Calculated properties

MACE-MPA-0 (machine-learned potential) predicts that SrCu2Al (C2/m) has a highest zone-center phonon frequency of the computed cell of 305.5 cm-1.
PET-MAD-S 1.6 (machine-learned potential) predicts that PdPt3Ge4 (Pm) has a modulus of rigidity (Hill average) of 49.90 GPa, a polycrystalline Young's modulus (Hill) of 133.2 GPa, a highest zone-center phonon frequency of the computed cell of 236.1 cm-1, a mixing enthalpy with respect to Pnma PtGe and Pnma PdGe of -10.94 meV/atom, a Poisson's ratio νH in the Hill approximation of 0.334 and a vL (polycrystal) of 4.013 km s⁻¹.
r2SCAN meta-GGA gives monoclinic Cs3KAuI2Cl (Pm, No. 6) a density ρ of 3.938 g cm⁻³, a ⟨dNN⟩ of 3.522 angstrom, an a-axis length of 8.943 angstrom, a b lattice parameter of 5.145 angstrom, a unit-cell parameter c of 8.967 angstrom and a conventional unit cell angle β of 109.2 °.
GGA-PBEsol gives rock-salt KBr a bulk modulus B0 of 16 GPa. Experiment gives it a bulk modulus of 14.8 GPa (NaCl structure, 298 K, adiabatic).
M05-2X predicts that tetragonal MgSe (P4/nmm, No. 129) has a computed Eg (direct) of 5.411 eV. Experimentally, MgSe (zinc blende, F-43m) has a band gap of 4.05 eV (300 K).
GGA-PBEsol gives trigonal BaLaAg2Sb2 (P-3m1, No. 164) (at the lattice parameters of BaLaPd2Sb2) (remark: doubtful: two programs disagree under PBEsol) a free-carrier plasma energy in the c direction of 0.613 eV and an out-of-plane (c-axis) ρλ product of 276.3 10⁻¹⁶ Ω m².
GGA-PBEsol predicts that monoclinic Cu2NiSnO4 (P2/m, No. 10) has a formation energy of -0.94 eV atom⁻¹.
DFT-LDA gives hexagonal TiPdGe (P-62m, No. 189) (under biaxial strain of +3.6% in the (0001) plane) a N(E) within ~0.2 eV of EF of 0.442 states/eV per atom, an energy difference ΔE with respect to the unstrained lattice of 17.61 meV/atom and a mean in-plane stress σ∥ (positive = tensile) of 4.841 GPa.